dicobalt silicide (Co2Si) (Pnma, No. 62), randomly placed Si atoms on Co sites, 9% of Co sites or 6.2 defects per 100 total sites, initial magnetic moments parallel, no phonons, isotropic average by PBEsol + Kubo-Greenwood (remark: may be somewhat high, as the method gives the perfect crystal a resistivity too; the host has few or slow carriers, so it may be off severalfold; any ferromagnetism of this host is weak, and may not be real) → residual resistivity of one spin channel alone (spin parallel to the starting moments) 320 μΩ cm, residual resistivity of one spin channel alone (spin antiparallel to the starting moments) 450 μΩ cm